r²SCAN predicts that Rh1 Sc3 Y1 in Pmmn has an unscreened Drude plasma energy of 2.60 eV, a smallest principal Drude plasma energy ħω_p of 1.89 eV, a lowest plasmon energy ħω_pl of 12.30 eV, a localised surface plasmon Q factor (−ε1/ε2) for 633 nm light of 0.01, an opaque-surface solar absorptance α_sol of 47 % and a T_lum (film thickness 10 nm) of 30 %.
r²SCAN gives Fe4 Ti1 V1 in F4̄3m an unscreened Drude plasma energy of 3.49 eV, a lowest plasmon energy ħω_pl of 9.54 eV, a localised surface plasmon Q factor (−ε1/ε2) for 633 nm light of 0.19, an opaque-surface solar absorptance α_sol of 38 %, a T_lum (film thickness 10 nm) of 19 % and a mean ε2 over 800–2500 nm (interband only, no Drude term) of 47.
r²SCAN predicts that B2 Mg1 Rh5 Sc2 in P4/mbm has an unscreened Drude plasma energy of 3.32 eV, a smallest principal Drude plasma energy ħω_p of 3.01 eV, a lowest plasmon energy ħω_pl of 13.31 eV, an opaque-surface solar absorptance α_sol of 46 %, a T_lum (film thickness 10 nm) of 25 % and a hyperbolic bandwidth of 0.00 eV.
r²SCAN gives SrHf2S4 in Cmcm an unscreened Drude plasma energy of 2.09 eV, a smallest principal Drude plasma energy ħω_p of 1.17 eV, a lowest plasmon energy ħω_pl of 18.65 eV, an opaque-surface solar absorptance α_sol of 65 %, a T_lum (film thickness 10 nm) of 59 % and a hyperbolic bandwidth of 0.71 eV.
r²SCAN gives Ga2 Pd3 Y1 in P6₃/mmc an unscreened Drude plasma energy of 5.21 eV, a smallest principal Drude plasma energy ħω_p of 4.32 eV, a lowest plasmon energy ħω_pl of 13.33 eV, a localised surface plasmon Q factor (−ε1/ε2) for 633 nm light of 0.48, an opaque-surface solar absorptance α_sol of 36 % and a T_lum (film thickness 10 nm) of 44 %.
r²SCAN predicts that Cu1 Fe1 Ge1 in P4/nmm has an unscreened Drude plasma energy of 5.98 eV, a smallest principal Drude plasma energy ħω_p of 5.46 eV, a lowest plasmon energy ħω_pl of 17.46 eV, an opaque-surface solar absorptance α_sol of 39 %, a T_lum (film thickness 10 nm) of 25 % and a hyperbolic bandwidth of 0.00 eV.
r²SCAN predicts that Pt1 Sc1 in Cmcm has an unscreened Drude plasma energy of 4.94 eV, a smallest principal Drude plasma energy ħω_p of 3.58 eV, a lowest plasmon energy ħω_pl of 11.60 eV, an opaque-surface solar absorptance α_sol of 43 %, a T_lum (film thickness 10 nm) of 26 % and a hyperbolic bandwidth of 0.00 eV.
r²SCAN gives Ag1 In8 Mg2 in P4/mmm an unscreened Drude plasma energy of 7.64 eV, a smallest principal Drude plasma energy ħω_p of 7.26 eV, a lowest plasmon energy ħω_pl of 11.00 eV, a localised surface plasmon Q factor (−ε1/ε2) for 633 nm light of 2.1, an opaque-surface solar absorptance α_sol of 13 % and a T_lum (film thickness 10 nm) of 15 %.
r²SCAN gives Ge1 Li1 Ni3 in Cmcm an unscreened Drude plasma energy of 4.77 eV, a smallest principal Drude plasma energy ħω_p of 4.14 eV, a lowest plasmon energy ħω_pl of 17.14 eV, a localised surface plasmon Q factor (−ε1/ε2) for 633 nm light of 0.38, an opaque-surface solar absorptance α_sol of 36 % and a T_lum (film thickness 10 nm) of 28 %.
r²SCAN gives Al1 Ba1 Pt2 in Pmmn an unscreened Drude plasma energy of 4.32 eV, a smallest principal Drude plasma energy ħω_p of 1.61 eV, a lowest plasmon energy ħω_pl of 10.93 eV, a localised surface plasmon Q factor (−ε1/ε2) for 633 nm light of 0.28, an opaque-surface solar absorptance α_sol of 46 % and a T_lum (film thickness 10 nm) of 34 %.
r²SCAN gives Cu1 La6 Zn5 in Immm an unscreened Drude plasma energy of 3.67 eV, a smallest principal Drude plasma energy ħω_p of 3.46 eV, a lowest plasmon energy ħω_pl of 11.71 eV, a localised surface plasmon Q factor (−ε1/ε2) for 633 nm light of 0.16, an opaque-surface solar absorptance α_sol of 37 % and a T_lum (film thickness 10 nm) of 22 %.
r²SCAN predicts that B2 C1 Dy1 Rh2 in I4/mmm has an unscreened Drude plasma energy of 4.73 eV, a smallest principal Drude plasma energy ħω_p of 4.40 eV, a lowest plasmon energy ħω_pl of 14.78 eV, an opaque-surface solar absorptance α_sol of 45 %, a T_lum (film thickness 10 nm) of 25 % and a hyperbolic bandwidth of 0.00 eV.
r²SCAN gives In5 La1 in Immm an unscreened Drude plasma energy of 5.55 eV, a smallest principal Drude plasma energy ħω_p of 5.45 eV, a lowest plasmon energy ħω_pl of 11.62 eV, a localised surface plasmon Q factor (−ε1/ε2) for 633 nm light of 0.84, an opaque-surface solar absorptance α_sol of 25 % and a T_lum (film thickness 10 nm) of 16 %.
r²SCAN predicts that Ga1 Sc3 Zn2 in P3̄m1 has an unscreened Drude plasma energy of 3.66 eV, a smallest principal Drude plasma energy ħω_p of 3.59 eV, a lowest plasmon energy ħω_pl of 13.68 eV, an opaque-surface solar absorptance α_sol of 48 %, a T_lum (film thickness 10 nm) of 23 % and a hyperbolic bandwidth of 0.00 eV.
r²SCAN predicts that V6FeSi in Pm-3 has an unscreened Drude plasma energy of 2.71 eV, a lowest plasmon energy ħω_pl of 20.12 eV, a localised surface plasmon Q factor (−ε1/ε2) for 633 nm light of 0.19, an opaque-surface solar absorptance α_sol of 33 %, a T_lum (film thickness 10 nm) of 14 % and a mean ε2 over 800–2500 nm (interband only, no Drude term) of 69.
r²SCAN predicts that ZrMnNi in Imma has an unscreened Drude plasma energy of 3.46 eV, a smallest principal Drude plasma energy ħω_p of 3.33 eV, a lowest plasmon energy ħω_pl of 16.00 eV, a localised surface plasmon Q factor (−ε1/ε2) for 633 nm light of 0.00, an opaque-surface solar absorptance α_sol of 40 % and a T_lum (film thickness 10 nm) of 19 %.
r²SCAN gives Mg4Ag4Ga3 in C2/m an unscreened Drude plasma energy of 5.69 eV, a smallest principal Drude plasma energy ħω_p of 4.46 eV, a lowest plasmon energy ħω_pl of 10.83 eV, a localised surface plasmon Q factor (−ε1/ε2) for 633 nm light of 0.40, an opaque-surface solar absorptance α_sol of 26 % and a T_lum (film thickness 10 nm) of 13 %.
r²SCAN predicts that Al1 Au2 Ba1 in Pnma has an unscreened Drude plasma energy of 3.19 eV, a smallest principal Drude plasma energy ħω_p of 2.56 eV, a lowest plasmon energy ħω_pl of 9.95 eV, a localised surface plasmon Q factor (−ε1/ε2) for 633 nm light of 0.40, an opaque-surface solar absorptance α_sol of 40 % and a T_lum (film thickness 10 nm) of 33 %.
r²SCAN gives Mn2CoZn in P4mm an unscreened Drude plasma energy of 4.14 eV, a smallest principal Drude plasma energy ħω_p of 3.71 eV, a lowest plasmon energy ħω_pl of 13.85 eV, an opaque-surface solar absorptance α_sol of 46 %, a T_lum (film thickness 10 nm) of 21 % and a hyperbolic bandwidth of 0.00 eV.
r²SCAN gives Sr2Zn3In4Sn in P-4m2 an unscreened Drude plasma energy of 4.53 eV, a smallest principal Drude plasma energy ħω_p of 2.11 eV, a lowest plasmon energy ħω_pl of 11.25 eV, a localised surface plasmon Q factor (−ε1/ε2) for 633 nm light of 0.11, an opaque-surface solar absorptance α_sol of 38 % and a T_lum (film thickness 10 nm) of 17 %.
r²SCAN predicts that Bi2 Pt1 S1 in R3̄m has an unscreened Drude plasma energy of 6.79 eV, a smallest principal Drude plasma energy ħω_p of 6.51 eV, a lowest plasmon energy ħω_pl of 8.98 eV, a localised surface plasmon Q factor (−ε1/ε2) for 633 nm light of 0.09, an opaque-surface solar absorptance α_sol of 30 % and a T_lum (film thickness 10 nm) of 16 %.
r²SCAN gives As2 P1 Sc6 Se3 in C2/m an unscreened Drude plasma energy of 3.77 eV, a smallest principal Drude plasma energy ħω_p of 3.11 eV, a lowest plasmon energy ħω_pl of 1.44 eV, a spectral width of the transmission window above the plasmon of 0.00 eV, an opaque-surface solar absorptance α_sol of 59 % and a T_lum (film thickness 10 nm) of 53 %.
r²SCAN predicts that Ge1 P1 Sc4 Se2 in P2/m has an unscreened Drude plasma energy of 3.69 eV, a smallest principal Drude plasma energy ħω_p of 3.45 eV, a lowest plasmon energy ħω_pl of 17.74 eV, an opaque-surface solar absorptance α_sol of 60 %, a T_lum (film thickness 10 nm) of 39 % and a hyperbolic bandwidth of 0.00 eV.
r²SCAN gives Be3 Pt4 Ta1 in P4/mmm an unscreened Drude plasma energy of 5.58 eV, a smallest principal Drude plasma energy ħω_p of 4.96 eV, a localised surface plasmon Q factor (−ε1/ε2) for 633 nm light of 0.08, an opaque-surface solar absorptance α_sol of 40 %, a T_lum (film thickness 10 nm) of 22 % and a hyperbolic bandwidth of 0.00 eV.
r²SCAN predicts that Al1 Ga1 La1 in C2/m has an unscreened Drude plasma energy of 2.76 eV, a smallest principal Drude plasma energy ħω_p of 2.49 eV, a lowest plasmon energy ħω_pl of 12.94 eV, an opaque-surface solar absorptance α_sol of 42 %, a T_lum (film thickness 10 nm) of 19 % and a hyperbolic bandwidth of 0.00 eV.
r²SCAN gives Cu5Ga6 in Immm an unscreened Drude plasma energy of 7.36 eV, a smallest principal Drude plasma energy ħω_p of 6.59 eV, a lowest plasmon energy ħω_pl of 14.10 eV, a localised surface plasmon Q factor (−ε1/ε2) for 633 nm light of 0.98, an opaque-surface solar absorptance α_sol of 20 % and a T_lum (film thickness 10 nm) of 13 %.
r2SCAN+U gives Eu1 F6 Mo1 in R3̄ an unscreened Drude plasma energy of 0.32 eV, a lowest plasmon energy ħω_pl of 0.82 eV, a spectral width of the transmission window above the plasmon of 7.56 eV, an opaque-surface solar absorptance α_sol of 92 %, a T_lum (film thickness 10 nm) of 100 % and a mean ε2 over 800–2500 nm (interband only, no Drude term) of 0.66.
r²SCAN gives In4 La1 Sr1 in F4̄3m an unscreened Drude plasma energy of 3.87 eV, a lowest plasmon energy ħω_pl of 11.38 eV, a localised surface plasmon Q factor (−ε1/ε2) for 633 nm light of 0.27, an opaque-surface solar absorptance α_sol of 36 %, a T_lum (film thickness 10 nm) of 23 % and a mean ε2 over 800–2500 nm (interband only, no Drude term) of 47.
r²SCAN gives Pt1 Sr2 Zn6 in P3̄m1 an unscreened Drude plasma energy of 4.62 eV, a smallest principal Drude plasma energy ħω_p of 4.35 eV, a lowest plasmon energy ħω_pl of 11.05 eV, a localised surface plasmon Q factor (−ε1/ε2) for 633 nm light of 0.84, an opaque-surface solar absorptance α_sol of 28 % and a T_lum (film thickness 10 nm) of 27 %.
r²SCAN predicts that Ga1 La4 Pd12 in Im3̄m has an unscreened Drude plasma energy of 3.17 eV, a lowest plasmon energy ħω_pl of 10.45 eV, an opaque-surface solar absorptance α_sol of 50 %, a T_lum (film thickness 10 nm) of 25 % and a mean ε2 over 800–2500 nm (interband only, no Drude term) of 24.
r²SCAN predicts that Ni4 P3 Y1 in P4/mmm has an unscreened Drude plasma energy of 4.82 eV, a smallest principal Drude plasma energy ħω_p of 4.53 eV, a lowest plasmon energy ħω_pl of 19.82 eV, an opaque-surface solar absorptance α_sol of 46 %, a T_lum (film thickness 10 nm) of 33 % and a hyperbolic bandwidth of 0.00 eV.
r²SCAN gives NbMnPd2 in P4/mmm an unscreened Drude plasma energy of 4.19 eV, a smallest principal Drude plasma energy ħω_p of 3.89 eV, a lowest plasmon energy ħω_pl of 10.87 eV, an opaque-surface solar absorptance α_sol of 42 %, a T_lum (film thickness 10 nm) of 11 % and a hyperbolic bandwidth of 0.00 eV.